Computed values

Task: estimate the RPBE at r2SCAN's lattice result for a complex of Ti replacing Hf and H in an interstitial position in polar orthorhombic HfO2 (No. 29) (charge -2, C1 symmetry, local vibrational mode: the 3rd highest of 3).
Answer: harmonic wavenumber 1067 cm-1

Task: estimate the PBEsol on HSE06 geometries result for Ag replacing Si in beta-SiC (3C polytype, charge +1, spin 1, about C3v symmetry, nucleus: Si with 4 C at 1.88 to 1.89 Å, 1.88 Å from the atom with the most spin, mean of 3 alike) (remark: the isotropic part lacks core polarization).
Answer: isotropic ²⁹Si hyperfine coupling a 6.23 MHz and axial ²⁹Si hyperfine coupling b (A∥ = a + 2b) 0.11 MHz

Task: estimate the LAK on r2SCAN geometries result for an In atom (bonded to 5 O; 3.41 Å from the defect) at an O vacancy (charge 0; the missing O was bonded to 1 In and 2 Zn; nearest metals Zn at 1.8 Å, In at 1.8 Å, Zn at 1.8 Å, In at 3.4 Å and In at 3.4 Å) in amorphous indium gallium zinc oxide with an atomic ratio of In:Ga:Zn = 1:3:2 (remark: such values missed their lab check, which had only other elements; a learned potential made the glass).
Answer: quadrupole coupling C_Q of ¹¹⁵In 261 MHz

Task: estimate the HSE06 result for I on S's site in 3R-MoS2 (R3m) (on the 3a site with 3 Mo neighbours at a mean 2.40 Å) (remark: this method missed its lab check).
Answer: highest stable charge 1 e

Q: What does HSE06 give for a Ga dangling bond (backed by three N) with Ge in place of the Ga near the interface of HfO2 on GaN(0001) (0.7 Å inside GaN from interface 1, HfO2/GaN on the (0001) Ga face) (remark: one site in one model; a hybrid's energy for a metal is a doubtful reference; not checked against measurements)?
A: The passivation reaction energy (negative if exothermic) exchanging atoms with Ge and α-Ga (Fermi level at mid-gap of GaN) is 1.20 eV.

Q: What does r2SCAN+rVV10 + harmonic transition-state theory on rescaled r2SCAN geometries and vibrations give for interstitial C (C(i)) diffusion in TiAlN2 (No. 141) (C replacing N at rest, the N atom expelled, fastest in-plane direction of (001), 1 bar CH4 + 1 bar H2, ideal dilute solution, no compound phase) (remark: not checked against measurements)?
A: The log10 of the permeability in atoms/(m s) (100 °C) is -75.0, the log10 of the permeability in atoms/(m s) (400 °C) is -29.4 and the log10 of the permeability in atoms/(m s) (800 °C) is -8.0.

Q: What does HSE06 on r2SCAN geometries give for an O atom (bonded to 4 Zn; 3.89 Å from the defect) at an O vacancy holding two H (charge 0; as two H on metals; the missing O was bonded to 1 In and 3 Zn; nearest metals In at 2.0 Å, Zn at 2.1 Å, Zn at 2.1 Å, Zn at 2.3 Å and In at 3.3 Å) in non-crystalline In-Zn oxide of metal composition In:Zn = 1:3 (remark: such values missed their lab check; a learned potential made the glass)?
A: The quadrupole coupling C_Q of ¹⁷O is 3.66 MHz.

Task: estimate the r2SCAN on HSE06 geometries result for a vacant B site in h-BN (at the measured lattice, charge 0, spin 1/2, about C2v symmetry, nucleus: B with 3 N at 1.44 to 1.45 Å, 3.72 Å from the atom with the most spin, mean of 2 alike) (remark: may be spin-contaminated).
Answer: quadrupole coupling eQVzz/h of ¹¹B 3.72 MHz and net spin on the atom (in its Voronoi cell) 0.008 electrons

Task: estimate the HSE06 ΔSCF on r2SCAN+rVV10 geometries result for a Hf atom (bonded to 4 O, and to 3 O of the surface) of intact adsorbed Hf(OiPr)4 on amorphous Al2O3 bearing 7.2 OH groups per square nanometer (coverage = 0.45/nm2) (remark: its lab check passed, but had no case like this; one small patch, and a learned potential made the glass; the surface is metastable, as it has a lower form; its calibration, in a metal, may not carry over; less sure for a transition metal in a compound).
Answer: core-level Hf 4f7/2 binding energy (from the vacuum level of the adsorbate-free surface, calibrated to one measured line) 21.29 eV

Task: estimate the r²SCAN result for one impact of a neutral 25 eV Ar atom on Ge(100)-(2×1), with one Cl on each dimer atom (incident along the normal, aimed at a point 0.1 Å from the highest atom, which is Cl, on a line that passes 0.10 Å from Cl 2.0 Å above the top and 0.69 Å from Ge at the top, slab at 0 K) (remark: not checked against measurements; not converged with the k-mesh; one trajectory, not a mean).
Answer: lasting energy change (of the relaxed slab and whatever left it, at rest, over the untouched slab and the free projectile) 3.90 eV

Q: What does r2SCAN on HSE06 geometries give for a complex of C replacing N and P replacing Si in Si2N2O (No. 36) (charge +1, spin 1/2, about C1 symmetry, nucleus: O with 2 Si at 1.61 to 1.63 Å, 2.79 Å from the atom with the most spin)?
A: The quadrupole coupling eQVzz/h of ¹⁷O is -4.93 MHz and the net spin on the atom (in its Voronoi cell) is 0.016 electrons.

Q: What does DD-PBE0 on HSE06 geometries give for a complex of a vacant O site and a vacant Y site in C-type Y2O3 (charge 0, spin 1/2, on the Y site with 6 O at a mean 2.28 Å, about C1 symmetry, nucleus: Y with 6 O at 2.12 to 2.39 Å, 2.39 Å from the atom with the most spin) (remark: this charge is never the stable one; the isotropic part lacks core polarization)?
A: The isotropic ⁸⁹Y hyperfine coupling a is 5.23 MHz and the axial ⁸⁹Y hyperfine coupling b (A∥ = a + 2b) is 0.27 MHz.

Task: estimate the ωB97M-V without VV10//ωB97X-D3(BJ) result for gaseous VCl3(OtBu) (name: (tert-butoxo)trichlorovanadium).
Answer: dipole moment 4.31 D

Task: estimate the r2SCAN with HSE06 band edges result for Mn on Zr's site in HfZrO4 (P-1) (an ordered alloy) (remark: this method missed its lab check on levels).
Answer: zero phonon line (hole capture at charge -2) 3.01 eV, relaxation energy (hole capture at charge -2) 1.11 eV, mean phonon energy (hole capture at charge -2) 56 meV, lower bound on the Huang Rhys factor (hole capture at charge -2) 19.8, classical barrier to nonradiative capture (hole capture at charge -2) 0.82 eV and emission width at 300 K (hole capture at charge -2) 0.66 eV

Q: What does HSE06 give for C on O's site next to Mg on Zr's site in monoclinic ZrO2 (P21/c) (in its lowest form at each charge) (remark: not checked against measurements)?
A: The lowest principal value of the elastic dipole (positive if it expands the crystal) (charge +2, Fermi level at the valence band top) is -0.7 eV, the middle principal value of the elastic dipole (positive if it expands the crystal) (charge +2, Fermi level at the valence band top) is 1.8 eV and the highest principal value of the elastic dipole (positive if it expands the crystal) (charge +2, Fermi level at the valence band top) is 5.3 eV.

Task: estimate the RPBE//rev-vdW-DF2 result for the reaction (CH3)2NNH2* → N(CH3)2* + NH2* on Mo(110) precovered with 10.7 CO per nm² (1.12 nm² cell) (remark: the reactant is unbound in this method, so this means little).
Answer: activation barrier from the adsorbed reactant 0.99 eV

Task: estimate the LAK on r2SCAN geometries result for an O atom (bonded to 3 In and 1 Zn; 3.11 Å from the defect) at interstitial H (charge -1; as H on metal; nearest metals In at 1.7 Å, In at 1.8 Å, In at 2.7 Å, Zn at 3.4 Å and Zn at 3.6 Å) in non-crystalline In-Zn oxide of metal composition In:Zn = 5:1 (remark: such values missed their lab check; a learned potential made the glass; usually not the lowest form at this charge; the sign means little, as η is near 1).
Answer: quadrupole coupling C_Q of ¹⁷O -1.14 MHz

Q: What does all-electron r2SCAN ΔSCF on r2SCAN+rVV10 geometries give for an S atom (bonded to H and C) of gaseous benzenethiol (PhSH) (isolated molecule)?
A: The core-level S 2p3/2 binding-energy shift (relative to S bonded to 2 H in gaseous H2S) is -0.79 eV.

Task: estimate the r2SCAN ΔSCF on r2SCAN+rVV10 geometries result for an O atom (in CH3AlClO3; bonded to 2 O) of the adsorbed product of the step O-AlMeCl* + O3 → O-AlCl(CH2-OOOH)* (earlier: AlMe2Cl monomer binds at O-H and loses Me as CH4) on OH-terminated α-cristobalite SiO2(101) bearing 4.9 single Si–OH groups per square nanometer (coverage = 0.61/nm2) (remark: not checked against measurements; the product may have lower forms; less sure, as electrons probably drifted into a level that the hole pulls down).
Answer: core-level O 1s binding-energy shift (relative to O bonded to 2 O in gaseous O3) -6.29 eV and final-state (screening) part of the O 1s shift (relative to O bonded to 2 O in gaseous O3) -2.13 eV

Q: What does DD-PBE0 give for F_i defect in amorphous Ga-Zn oxide, cation ratio Ga:Zn = 2:1 (site where it relaxes to a fluoride ion in the -1 charge state, F coordinated to Ga (1.92 Å) and Zn (2.09 Å), Fermi level at the CBM, relative to ½F2) (remark: a learned potential made the glass; not checked against measurements; one site in one model)?
A: The formation energy (charge -1) is -4.36 eV.

Task: estimate the r2SCAN+rVV10 result for the band of the symmetric C-H stretch of CH3 bonded to Ge (one mode per cell) at the reacting site after the step GeH3CH3(g) → GeH2CH3* + H* (at the two atoms of one dimer (bare Si and bare Si)) on clean (2 × 1) Si(001) surface (2.4 nm² supercell) (remark: the product may have lower forms).
Answer: harmonic wavenumber 3026 cm-1, anharmonic wavenumber (Morse estimate) 2898 cm-1 and harmonic wavenumber with D in place of H 2169 cm-1

Task: estimate the rev-vdW-DF2 result for Ni(iPr-dad) adsorbed on Al-terminated Ni2Al3(10-11) (iPr-dad: 1,4-diisopropyl-1,4-diazabutadiene).
Answer: shortest bond from adsorbate Ni to surface Al 2.34 Å, shortest bond from adsorbate C to surface Al 2.24 Å, shortest bond from adsorbate N to surface Al 1.98 Å, longest C-C bond length within the adsorbate 1.53 Å, Ni-N bond length within the adsorbate 1.95 Å and longest C-N bond length within the adsorbate 1.50 Å

Task: estimate the PBEsol at r2SCAN's lattice result for a complex of Li replacing Be and H in an interstitial position in α-BeO (charge 0, Cs symmetry, local vibrational mode: the only one, mainly a stretch of O-H) (remark: rough, as the stretch pulls hard on its neighbours).
Answer: harmonic wavenumber 3318 cm-1

Task: estimate the r2SCAN+rVV10 result for the reaction Al-N + NH3 → Al-NH2 + H-N of one molecule with one Al-N bond in glassy Al3O3N (at one 1.91 Å bond picked as typical, with the attacked Al bonded to 1 O and 3 N, and the leaving N to 4 Al at angles of 87°, 113° and 114° to the bond, before the molecule comes) (remark: a learned potential made the glass).
Answer: Bader charge of the attacked Al 2.43 e and Bader charge of the leaving N -2.39 e

Q: What does DD-PBE0 give for the N_O defect in a-In-Ga-O (In/Ga = 1/5) (mean over sites, E_F = E_c, versus ½N2 and ½O2) (remark: a learned potential made the glass; not checked against measurements, and a related check on crystals missed)?
A: The formation energy (charge +1) is 6.42 eV and the formation energy (charge -1) is 2.98 eV.

Task: estimate the RPBE//rev-vdW-DF2 result for the reaction H2* → 2 H* on CH3-precovered (8.6 nm⁻²), Al/Sc-terminated Al3Sc(111) (1.16 nm² surface supercell) (remark: not checked against measurements).
Answer: reaction energy (each species adsorbed separately) -0.59 eV

Q: What does DD-r2SCAN give for W replacing Ge in rutile GeO2 (No. 136) (total spin moment of 1 μB in the +1 charge state and 2 μB in the 0 charge state) (remark: such values missed their lab check)?
A: The relaxation energy (charge +1, from the geometry of charge 0) is 0.91 eV, the Huang Rhys factor (charge +1, from the geometry of charge 0) is 11, the effective phonon energy (charge +1, along the +1/0 configuration coordinate) is 81 meV, the relaxation energy (charge 0, from the geometry of charge +1) is 0.89 eV, the Huang Rhys factor (charge 0, from the geometry of charge +1) is 11 and the effective phonon energy (charge 0, along the +1/0 configuration coordinate) is 80 meV.

Task: estimate the PBEsol result for antipolar orthorhombic (Pbca) ZrO2 with N on 3.12% of the anion sites and H on 3.12% of the anion sites (no external stress, supercell composition Zr32O60N2H2) (remark: not checked against measurements).
Answer: shortest edge of the pseudocubic cell 5.025 Å, middle edge of the pseudocubic cell 5.087 Å and longest edge of the pseudocubic cell 5.243 Å

Task: estimate the r²SCAN result for amorphous Ti47N33O20 with one Ti atom replaced by Mg (averaged over the different sites) (remark: not checked against measurements; a learned potential made the glass; some hops end in hardly any well; sites were chosen for an easy hop of the host's atom).
Answer: barrier to hop into a neighbouring Ti vacancy 0.24 eV

Task: estimate the PBEsol on HSE06 geometries result for a complex of Mn replacing Ga and Zn replacing Ga in hexagonal GaN (charge +1, spin 1, about Cs symmetry, nucleus: Ga with 4 N at 1.93 to 2.03 Å, 3.2 Å from the atom with the most spin).
Answer: quadrupole coupling eQVzz/h of ⁶⁹Ga 24.6 MHz and net spin on the atom (in its Voronoi cell) 0.008 electrons

Task: estimate the HSE06 result for near-interfacial O_i defect in an a-Al2O3/a-In3GaZn2O8 stack (7.3 Å from interface 2 inside amorphous In3GaZn2O8, coordinated by 1 In + 1 O + 1 Zn in the +2 charge state and by 2 In + 2 Zn in the -2 state) (remark: one site in one model; not converged with the cell's size; this method missed its lab check; includes rebonding).
Answer: mass-weighted displacement ΔQ between the charge states (+2/0) 11.8 amu^½ Å

Q: What does CCSD(T)//ωB97X-D3(BJ) give for the metathesis reaction ScBr3 + SiCl4 → ScBr2Cl + SiBrCl3 in the gas phase (remark: not checked against measurements; its basis overbinds saddles with such heavy atoms, so the barrier is probably too low)?
A: The activation enthalpy at 298 K (from separated reactants, singlet path) is 42.1 kJ/mol.